tetragonal NiAuIn$_4$ (space group P4/mmm) by HSE => density of states within about 0.2 eV of the Fermi energy 0.283 states/eV per atom
tetragonal Ti$_4$NiAg (space group P4/mmm), biaxially strained by +2% in the (110) plane by r2SCAN+rVV10 => density of states within about 0.2 eV of the Fermi energy 0.696 states/eV per atom, elastic strain energy 5.998 meV atom⁻¹, mean in-plane stress σ$_∥$ (positive = tensile) 3.005 GPa
rhombohedral CrWO$_3$ (space group R$\bar{3}$c) by GGA-PBEsol => density of states within about 0.2 eV of the Fermi energy 0.584 states/eV per atom, near-E$_F$ spin polarization 35.96 %, largest local spin magnetic moment μ$_{spin}$ 3.376 μB
monoclinic TaPtSe$_4$ (space group P2/m) by r²SCAN => density of states within about 0.2 eV of the Fermi energy 0.512 states/eV per atom
monoclinic TiPtSe$_4$ (space group P2/m), in the TiPtS$_4$ lattice by rev-vdW-DF2 => density of states within about 0.2 eV of the Fermi energy 0.317 states/eV per atom
TiFePd2 (space group I4/mmm) by GGA-PBEsol => density of states within about 0.2 eV of the Fermi energy 0.694 states/eV per atom, avg. Fermi velocity v$_F$ 3.603 10⁵ m/s, near-E$_F$ spin polarization -45.20 %, shear modulus (VRH average) 89.52 GPa, Young's modulus (Voigt–Reuss–Hill average) 232.2 GPa, elastic stiffness coefficient c$_{11}$ 254.9 GPa
hexagonal Hf$_4$C$_2$AsS (space group P$\bar{6}$m2) by LDA => density of states within about 0.2 eV of the Fermi energy 0.347 states/eV per atom
tetragonal RuS$_2$ (space group P4$_2$/mnm) by OFR2 => density of states within about 0.2 eV of the Fermi energy 0.382 states/eV per atom
LaFe2Sn (space group P63/mmc) by LDA => density of states within about 0.2 eV of the Fermi energy 1.006 states/eV per atom, near-E$_F$ spin polarization -12.39 %, shear modulus (VRH average) 34.47 GPa, Young's modulus (Voigt–Reuss–Hill average) 91.59 GPa, elastic stiffness coefficient c$_{11}$ 169.4 GPa, elastic stiffness coefficient c$_{12}$ 100.2 GPa
tetragonal Ti$_4$CrN$_5$ (space group I4/mmm) by GGA-PBEsol => density of states within about 0.2 eV of the Fermi energy 0.358 states/eV per atom, near-E$_F$ spin polarization -13.89 %, largest local spin magnetic moment μ$_{spin}$ 2.189 μB
monoclinic V$_2$MoGe$_2$Si$_4$ (space group C2), at a pressure of 6 GPa by GGA-PBEsol => density of states within about 0.2 eV of the Fermi energy 0.495 states/eV per atom
monoclinic Hf$_2$ZrO (space group Cc), biaxially strained by +1% in the (001) plane by r²SCAN => density of states within about 0.2 eV of the Fermi energy 0.310 states/eV per atom, elastic strain energy 3.147 meV atom⁻¹, mean in-plane stress σ$_∥$ (positive = tensile) 2.826 GPa
MgScZn (space group P4/nmm) by TM => density of states within about 0.2 eV of the Fermi energy 0.735 states/eV per atom
CaLaPd2As2 (space group P-3m1), -1.5% biaxial strain in the (0001) plane by WC => density of states within about 0.2 eV of the Fermi energy 0.253 states/eV per atom
IrNi3Ge2Si2 (space group Pm), +2.4% uniaxial strain along [001] by r2SCAN+rVV10 => density of states within about 0.2 eV of the Fermi energy 0.275 states/eV per atom
monoclinic Ti$_2$WAl$_2$ (space group C2/m) by r²SCAN => density of states within about 0.2 eV of the Fermi energy 0.653 states/eV per atom
Co4PtPdNi2 (space group Cmmm), at 10 GPa by PBEsol+SOC => density of states within about 0.2 eV of the Fermi energy 1.090 states/eV per atom, largest local spin magnetic moment μ$_{spin}$ 1.693 μB, magnitude of the largest atomic orbital magnetic moment 0.075 μB
Zr4CrFe3 (space group P4/mmm) by r²SCAN (remark: doubtful: the cell isn't fully relaxed) => density of states within about 0.2 eV of the Fermi energy 0.873 states/eV per atom, near-E$_F$ spin polarization -34.55 %, largest local spin magnetic moment μ$_{spin}$ 2.669 μB
tetragonal Cu$_3$Ge (space group I4/mmm) by r²SCAN => density of states within about 0.2 eV of the Fermi energy 0.248 states/eV per atom, avg. Fermi velocity v$_F$ 8.945 10⁵ m/s
cubic TiRu$_3$ (space group Pm$\bar{3}$m) by HISS => density of states within about 0.2 eV of the Fermi energy 0.806 states/eV per atom, avg. Fermi velocity v$_F$ 6.266 10⁵ m/s, Young's modulus (Voigt–Reuss–Hill average) 332.2 GPa, elastic stiffness coefficient c$_{11}$ 408.4 GPa, elastic stiffness coefficient c$_{12}$ 242.7 GPa, elastic stiffness coefficient c$_{44}$ 167.8 GPa
orthorhombic NbNiSi$_3$ (space group Cmmm), +1.6% uniaxial deformation along [001] by r2SCAN+rVV10 => density of states within about 0.2 eV of the Fermi energy 0.460 states/eV per atom, elastic strain energy 2.327 meV atom⁻¹, uniaxial normal stress (compression negative) 3.303 GPa
tetragonal CrCo$_2$Ge (space group P4/mmm), at a pressure of 6 GPa by WC => density of states within about 0.2 eV of the Fermi energy 0.479 states/eV per atom, avg. Fermi velocity v$_F$ 2.519 10⁵ m/s, near-E$_F$ spin polarization 88.92 %, largest local spin magnetic moment μ$_{spin}$ 1.955 μB
tetragonal U$_3$Si by r²SCAN => density of states within about 0.2 eV of the Fermi energy 1.847 states/eV per atom, energy relative to the Pm$\bar{3}$m phase -34.12 meV atom⁻¹
MoPd3 (space group R-3m) by r²SCAN => density of states within about 0.2 eV of the Fermi energy 1.034 states/eV per atom, avg. Fermi velocity v$_F$ 3.791 10⁵ m/s, shear modulus (VRH average) 55.71 GPa, Young's modulus (Voigt–Reuss–Hill average) 153.4 GPa, elastic stiffness coefficient c$_{11}$ 299.0 GPa, elastic stiffness coefficient c$_{12}$ 212.4 GPa
rhombohedral ZnPbH$_6$ (space group R$\bar{3}$m) by HSE => density of states within about 0.2 eV of the Fermi energy 0.148 states/eV per atom
Pd2AuCoSn4 (space group P-3m1) by LAK => density of states within about 0.2 eV of the Fermi energy 0.533 states/eV per atom
Hf4Co2Cu (space group R-3m), +2.4% uniaxial strain along [0001], other dimensions held by optB88-vdW => density of states within about 0.2 eV of the Fermi energy 1.012 states/eV per atom
BaAgSi6 (space group P4/mmm) by LDA => density of states within about 0.2 eV of the Fermi energy 0.335 states/eV per atom
Cr2TaMoC4 (space group Pmm2), -0.75% uniaxial strain along [010] by r²SCAN => density of states within about 0.2 eV of the Fermi energy 0.480 states/eV per atom, elastic strain energy 1.335 meV atom⁻¹, uniaxial normal stress (compression negative) -5.475 GPa
tetragonal CrHfPt$_6$ (space group P4/mmm) by rMS-RPBEl => density of states within about 0.2 eV of the Fermi energy 0.884 states/eV per atom, near-E$_F$ spin polarization 44.37 %, largest local spin magnetic moment μ$_{spin}$ 3.228 μB
hexagonal In$_3$AuAl$_3$Ge$_2$ (space group P$\bar{6}$2m), biaxially strained by -1.2% in the (10$\bar{1}$0) plane by MS1 (remark: doubtful) => density of states within about 0.2 eV of the Fermi energy 0.341 states/eV per atom
monoclinic Sc$_3$AsS (space group P2$_1$/m) by r2SCAN+SOC => density of states within about 0.2 eV of the Fermi energy 0.544 states/eV per atom